First-principles data

## Al3RhTa2 in #194
r²SCAN results
imaginary part of the interband dielectric function at 0.5 eV: 47
imaginary part of the interband dielectric function at 0.75 eV: 37
imaginary part of the interband dielectric function at 1 eV: 36
imaginary part of the interband dielectric function at 1.25 eV: 34
imaginary part of the interband dielectric function at 1.5 eV: 28
imaginary part of the interband dielectric function at 2 eV: 18

## ZrSbP3O12 in #161
r²SCAN results
electron mass m* in the basal (ab) plane: 0.53 m_e
electron effective mass along [001]: 0.50 m_e